First-principles data

When Mg₃Mn₄O₇ [Immm] (-2.4% (100) biaxial strain) is calculated with revTPSS, the electronic density of states near the Fermi level (within about 0.4 eV) is 0.203 states/eV per atom, the spin polarization near EF is 16.00 %, the maximum local spin moment is 4.296 Bohr magnetons and the mean in-plane stress σ∥ (positive = tensile) is -6.672 GPa. We ran LDA (VWN) on FeCoNi2B4 [Pmm2] (Pmm2 order with 60% unlike pairs) and found that its electronic density of states near the Fermi level (within about 0.4 eV) is 0.509 states/eV per atom, its spin polarization near EF is -8.56 % and its maximum local spin moment is 0.959 Bohr magnetons.